First-principles data

AgC2N2H2S2Cl in bilayer form by r2SCAN+rVV10 (remark: this method failed a lab check: normal stiffness) => interlayer normal stiffness 43.7 GPa/nm
CrAgP2Se6 in bilayer form by r2SCAN+rVV10 => interlayer normal stiffness 48.0 GPa/nm, in-plane interlayer spring constant per unit area (k∥) 11.1 GPa/nm, interlayer gap measured between outermost atom centers 3.344 Å
ZrTiSe4 in bilayer form by r2SCAN+rVV10 => interlayer normal stiffness 63.8 GPa/nm, in-plane interlayer spring constant per unit area (k∥) 19.6 GPa/nm, interlayer gap measured between outermost atom centers 2.996 Å
CaPS3 in bilayer form by r2SCAN+rVV10 => interlayer normal stiffness 42.0 GPa/nm, in-plane interlayer spring constant per unit area (k∥) 9.4 GPa/nm, interlayer gap measured between outermost atom centers 3.219 Å
Ti2PS2 in bilayer form by r2SCAN+rVV10 => interlayer normal stiffness 72.3 GPa/nm, in-plane interlayer spring constant per unit area (k∥) 20.7 GPa/nm, interlayer gap measured between outermost atom centers 2.921 Å
PbBi2S4 in bilayer form by r2SCAN+rVV10 => interlayer normal stiffness 36.1 GPa/nm, in-plane interlayer spring constant per unit area (k∥) 16.4 GPa/nm, interlayer gap measured between outermost atom centers 2.761 Å
LuPS4 in bilayer form by r2SCAN+rVV10 => interlayer normal stiffness 38.4 GPa/nm, in-plane interlayer spring constant per unit area (k∥) 14.0 GPa/nm, interlayer gap measured between outermost atom centers 1.716 Å
CrSiTe3 in bilayer form by r2SCAN+rVV10 => interlayer normal stiffness 41.2 GPa/nm, in-plane interlayer spring constant per unit area (k∥) 12.6 GPa/nm, interlayer gap measured between outermost atom centers 3.538 Å
NbFeTe2 in bilayer form by r2SCAN+rVV10 => interlayer normal stiffness 58.4 GPa/nm, in-plane interlayer spring constant per unit area (k∥) 11.6 GPa/nm, interlayer gap measured between outermost atom centers 2.840 Å
TaNiTe5 in bilayer form by r2SCAN+rVV10 => interlayer normal stiffness 58.1 GPa/nm, in-plane interlayer spring constant per unit area (k∥) 11.7 GPa/nm, interlayer gap measured between outermost atom centers 2.264 Å
ZrTe in bilayer form by r2SCAN+rVV10 => interlayer normal stiffness 66.2 GPa/nm, in-plane interlayer spring constant per unit area (k∥) 39.4 GPa/nm, interlayer gap measured between outermost atom centers 2.892 Å
TcO3F in bilayer form by r2SCAN+rVV10 (remark: this method failed a lab check: normal stiffness) => interlayer normal stiffness 61.6 GPa/nm